{"formula": "Mg2Cd4Se2S3Te", "sg": "Cm", "xc": "HSE", "formation energy per atom [eV per atom]": -0.92}